{"compound": "hexagonal LuLa3BeS7", "space_group": "P6_3", "system": "point defect Br_{S} (site 1 of 3), 1 in 14", "method": "r²SCAN", "lattice parameter a [Å]": 10.39, "lattice parameter c [Å]": 6.067, "average distance from the dopant site to its nearest neighbor [Å]": 2.357, "relative change in mean atomic volume [%]": -0.021}
{"compound": "Ti3TaRu2", "space_group": "P4/mmm", "system": "Nb substituting for Ta, 1 in 4", "method": "r²SCAN", "substitution energy E_sub [eV]": 0.0}
{"compound": "cubic PtMoVTi (110)", "space_group": "F-43m", "system": "4.3 Å film", "method": "GGA-PBEsol", "specific surface energy [J/m2]": 2.4}
{"compound": "monoclinic Au2Pd6Pt", "space_group": "C2/m", "method": "r²SCAN", "density of states within about 0.4 eV of the Fermi energy [states/eV per atom]": 1.384}